B migration along the Si⁰-Si³⁺-O path at a rough Si(001)/SiO$_{2}$ interface (entry 19, Si-Si bond length 2.35 Å, Si-O-Si angle 140°)
functional: PET-MAD (a learned potential)
energy of formation relative to the atom in the silicon crystal: 2.49 eV
migration energy barrier: 2.00 eV

B migration along Se–Si⁴⁺–O (Se replacing O) at the Si(111)/SiO$_{2}$ interface (model D, around site 27, Si–O–Si angles 148° and 131°)
functional: PET-MAD (a learned potential)
energy of formation relative to the atom in the silicon crystal: 2.17 eV
energy change ΔE of the diffusion jump: -0.183 eV

phosphorus migrating along Si⁰-Si²⁺-O (entry 30, with 2.35 Å Si-Si bond and 138° Si-O-Si angle) at the model E interface between (110) silicon and SiO$_{2}$ at a strain of +3.0%
functional: PET-MAD (a learned potential)
energy of formation relative to the atom in the silicon crystal: 2.43 eV
energy change ΔE of the diffusion jump: 0.0734 eV

single lead atom migrating along the O–Si⁴⁺–O linkage around site 8 (Si–O–Si angles 129° and 153°) at the model A Si(110)–SiO$_{2}$ interface subjected to +4.0% strain
functional: PET-MAD (a learned potential)
energy of formation relative to the atom in the silicon crystal: 2.00 eV
energy change ΔE of the diffusion jump: -0.751 eV

B hop at Si(001)/SiO$_{2}$ (interface model B, ε = -1.2%, path Ge→O→C, Ge in place of Si²⁺, C in place of Si³⁺, across site 19, θ(Si-O-Si) = 148°)
functional: PET-MAD (a learned potential)
energy of formation relative to the atom in the silicon crystal: 1.70 eV
energy change ΔE of the diffusion jump: -0.923 eV

Si hopping along Si¹⁺-O-Si⁴⁺ at a Si(111)/SiO2 interface, model A (across 17: Si-O-Si 139°)
functional: PET-MAD (a learned potential)
energy of formation relative to the atom in the silicon crystal: 3.14 eV
energy change ΔE of the diffusion jump: 0.721 eV

diffusion jump of germanium along Si(IV)–O–Si(IV) in the model E amorphous SiO$_{2}$ network (linkage 31, θ(Si–O–Si) = 133°)
functional: HSE06
energy of formation relative to the atom in the silicon crystal: 3.83 eV
migration energy barrier: 0.516 eV

N hopping along Ge(for Si⁰)-Ge(for Si³⁺)-S(for O) at a rough Si(001)/SiO2 interface (entry 19: Si-Si 2.35 Å, Si-O-Si 140°) at +2.0% strain
functional: PET-MAD (a learned potential)
energy of formation relative to the atom in the silicon crystal: -0.258 eV
migration energy barrier: 1.93 eV